Simulation summary

According to transition-state theory on r2SCAN+rVV10, the reaction B-C + NH3 → B-NH2 + H-C of one molecule with one B-C bond in a-SiBCN (8 at.% H, Si28B24N54C8H10 supercell) (at one 1.62 Å bond picked as typical, with the attacked B bonded to 2 N and 1 C, and the leaving C to 3 B and 1 Si at angles of 104°, 113° and 133° to the bond) (remark: not checked against measurements; the glass is a bond-switching model; other bonds change too; this glass's gap and easiest reactions may be those of defects; no tunnelling or back reaction) has a log10 of the rate per bond in s⁻¹ (in equilibrium with the gas at 1 bar, 400 °C) of -10.6 and a log10 of the rate per bond in s⁻¹ (in equilibrium with the gas at 1 bar, 900 °C) of -4.0.

At the r2SCAN on r2SCAN+rVV10 geometries level, the reaction Si-O + NH3 → Si-NH2 + H-O of one molecule with one Si-O bond in bond-switching model of amorphous SiO2 at normal density (lowest found in a search over such bonds) (remark: barely checked against measurements; the glass is a bond-switching model; probably about 0.2 eV too low, to judge by coupled cluster on molecules) shows a transition-state energy (relative to the free gas and the empty glass) of 0.72 eV.

At the hybrid DFT (HSE06) level, Hf on Al's site in α-Al2O3 (space group R-3c) (in its lowest form at each charge) (remark: not checked against measurements) shows a transition level above valence band (+1/0) of 6.79 eV, a pressure coefficient of the transition level's height above the valence band (+1/0) of 6 meV/GPa and a pressure coefficient of the transition level's depth below the conduction band (+1/0) of 45 meV/GPa.

According to B2GP-PLYP-D3(BJ)//ωB97X-D3(BJ), the gas-phase dissociative ionization e⁻ + TaCl4(OtBu) → TaCl4 + OtBu⁺ (rearranged) + 2 e⁻ (remark: not checked against measurements) has a thermochemical threshold energy at 0 K of 10.36 eV.

According to DFT (r2SCAN), B transport along the Σ11 (113)/[1-10] symmetric tilt grain boundary in face-centred cubic Rh (remark: this method missed its lab check) has an activation energy including any defect formation (along [1-10]) of 1.92 eV, an activation energy including any defect formation (along [33-2]) of 2.26 eV, an activation energy in the easiest direction minus the bulk's of -0.24 eV and an activation energy in the easiest direction minus the bulk's, plus the segregation energy of -1.08 eV.

At the HSE06 on r2SCAN geometries level, an In atom (bonded to 6 O at 2.08 to 2.63 Å) in amorphous InGaZnO_x (In/Ga/Zn molar ratio 2/1/2) (defect-free, quenched sample 2) (remark: such values missed their lab check, which had only other elements; a learned potential made the glass) shows a quadrupole coupling C_Q of ¹¹⁵In of -137 MHz.

According to harmonic transition-state theory on RPBE//rev-vdW-DF2, splitting of chemisorbed HCO into adsorbed CH and an oxygen adatom on Al-terminated RuAl(100) has a log10 of the forward rate constant in s⁻¹ (200 °C) of 8.5, a log10 of the forward rate constant in s⁻¹ (300 °C) of 9.3, a log10 of the forward rate constant in s⁻¹ (400 °C) of 9.9 and a log10 of the backward rate constant in s⁻¹ (300 °C, per site at unit coverages) of 3.0.

At the DFT (r2SCAN) level, Ce-doped tetragonal ZrO2 (P42/nmc) with 25% of the cation sites substituted (stress-free, one quasi-random Zr24Ce8O64 cell) shows a shortest edge of the pseudocubic cell of 5.182 Å, a middle edge of the pseudocubic cell of 5.189 Å and a longest edge of the pseudocubic cell of 5.294 Å.